Simulation summary

ErCoC2 [Amm2, No. 38]; r2SCAN; states at the Fermi level: 0.35 per eV per atom
Pt6SnSb [P4/mmm]; r2SCAN; states at the Fermi level: 0.38 per eV per atom
MgNiSi [I4/mmm, No. 139]; r2SCAN; states at the Fermi level: 0.50 per eV per atom
Pt3Ga2Bi [Cmcm, No. 63]; r2SCAN; states at the Fermi level: 0.37 per eV per atom